DFT results

* Rb2CdF4 (I4/mmm), (001) surface, 13.8 Å film: r²SCAN surface formation energy 0.22 J m-2